{"compound": "palladium silicide", "space_group": "P-62m", "system": "free-standing wire, 0.56 nm across and running along [0001],, 6 atoms per repeat, as Pd4Si2", "method": "DFT-r2SCAN", "remark": "not checked against measurements; partly reconstructed from the ideal cut", "energy per atom relative to the bulk crystal at 0 K [eV per atom]": 1.086, "excess energy normalized by the nominal surface area at 0 K [J m-2]": 1.71}
{"compound": "aluminum (110) surface, bare before adsorption, with 26.7 × 10¹⁴ O atoms/cm² adsorbed", "system": "removal of one surface atom as Al(g), 0.90 nm² cell", "method": "r²SCAN+rVV10", "remark": "not checked against measurements; a rebuilt layer, which a real surface needn't reach; an upper bound", "removal energy of the most easily removed site found, with surface species providing any ligands [eV]": 5.72}
{"compound": "clean m-HfO2(-111)", "system": "C atom (bonded to 3 H and C; one of 4 alike) of intact adsorbed Hf(NEtMe)4, coverage 0.76 per nm²", "method": "r²SCAN ΔSCF on r²SCAN+rVV10 geometries", "remark": "not checked against measurements", "ΔBE(C 1s) vs. C bonded to 3 H and 1 C in Hf(NEtMe)4(g) [eV]": -0.20, "initial-state part of the C 1s shift (relative to C bonded to 3 H and C in gaseous Hf(NEtMe)4) [eV]": 0.63, "final-state (screening) part of the C 1s shift (relative to C bonded to 3 H and C in gaseous Hf(NEtMe)4) [eV]": -0.83}
{"compound": "amorphous InGaZnO4 (cooled at 270 K/ps)", "system": "O atom (bonded to 3 In and 1 Ga; 3.41 Å from the defect) at an O vacancy (charge +2; the missing O was bonded to 2 In and 1 Ga; nearest metals In at 2.6 Å, In at 2.6 Å, Zn at 2.8 Å, In at 2.9 Å and Ga at 3.1 Å)", "method": "LAK on r²SCAN geometries", "remark": "such values missed their lab check; a learned potential made the glass", "nuclear quadrupole coupling constant C_Q of ¹⁷O [MHz]": 1.76}